Calculated properties

gallium(III) nitride (GaN), V_{Ga}-Si_{Ga}, charge -1, C1 symmetry, local vibrational mode: the 2nd highest of 6 found about its light atoms, mostly of atoms other than the defect's Si by DFT (r2SCAN) (remark: the defect has a further local mode, which wasn't calculated; may lie within the host's longitudinal optical band) => ²⁸Si→³⁰Si isotope shift of the harmonic frequency for the defect's Si atom -1.9 cm^-1